| Crystal | Case | Method | Remark | Result |
|---|---|---|---|---|
| gaseous SnCl(NMe2)2 | name: chlorobis(dimethylamido)tin | binary-encounter-Bethe (BEB) theory on Hartree-Fock orbitals with an ωB97M-V threshold | this method missed its lab check; its ionization threshold is unsure | peak electron-impact total ionization cross section (TICS) 22.2 Å² |
| gaseous CuCp(PMe3) | name: (cyclopentadienyl)(trimethylphosphine)copper | binary-encounter-Bethe (BEB) theory on G0W0 levels//ωB97X-D3(BJ) | not checked against measurements | peak electron-impact total ionization cross section (TICS) 29.5 Å²; electron impact energy at maximum σ_ion 78 eV |
| gaseous BeI2 | name: beryllium diiodide | binary-encounter-Bethe (BEB) theory on G0W0 levels//ωB97X-D3(BJ) | this method missed its lab check | peak electron-impact total ionization cross section (TICS) 12.7 Å² |
| gaseous SiHClBrI | name: bromochloroiodosilane | binary-encounter-Bethe (BEB) theory on Hartree-Fock orbitals with an ωB97M-V threshold | this method missed its lab check | peak electron-impact total ionization cross section (TICS) 14.8 Å² |
| gaseous SiMe2(NMe2) | name: (dimethylamido)dimethylsilicon | binary-encounter-Bethe (BEB) theory on Hartree-Fock orbitals with an ωB97M-V threshold | this method missed its lab check | peak electron-impact total ionization cross section (TICS) 17.1 Å² |
| gaseous Al(nBu)Cl2 | name: butyldichloroaluminium | binary-encounter-Bethe (BEB) theory on G0W0 levels//ωB97X-D3(BJ) | this method missed its lab check | peak electron-impact total ionization cross section (TICS) 21.1 Å² |
| gaseous SiH2(PMe3) | name: dihydrido(trimethylphosphine)silicon | binary-encounter-Bethe (BEB) theory on Hartree-Fock orbitals with an ωB97M-V threshold | this method missed its lab check | peak electron-impact total ionization cross section (TICS) 16.8 Å² |
| gaseous HfCp2H2 | name: bis(cyclopentadienyl)dihydridohafnium | binary-encounter-Bethe (BEB) theory on G0W0 levels//ωB97X-D3(BJ) | not checked against measurements | peak electron-impact total ionization cross section (TICS) 29.8 Å²; electron impact energy at maximum σ_ion 69 eV |
| gaseous SiMeI2 | name: diiodo(methyl)silicon | binary-encounter-Bethe (BEB) theory on Hartree-Fock orbitals with an ωB97M-V threshold | this method missed its lab check | peak electron-impact total ionization cross section (TICS) 16.5 Å² |
| gaseous S(OH)(OiPr) | name: hydroxo(isopropoxo)sulfur | binary-encounter-Bethe (BEB) theory on Hartree-Fock orbitals with an ωB97M-V threshold | this method missed its lab check | peak electron-impact total ionization cross section (TICS) 14.0 Å² |
| gaseous InH3(NH3) | name: amminetrihydridoindium | binary-encounter-Bethe (BEB) theory on G0W0 levels//ωB97X-D3(BJ) | this method missed its lab check | peak electron-impact total ionization cross section (TICS) 9.19 Å² |
| gaseous ClF | name: chlorine monofluoride | binary-encounter-Bethe (BEB) theory on G0W0 levels//ωB97X-D3(BJ) | this method missed its lab check | peak electron-impact total ionization cross section (TICS) 4.28 Å² |